Computed values

When TiRuIr2O8 (space group Cmm2) (-1.6% uniaxial strain along [010]) is calculated with PBE, the longest center-to-vertex distance in the O coordination polyhedron is 2.029 angstrom and the average lateral strain is 0.307 %.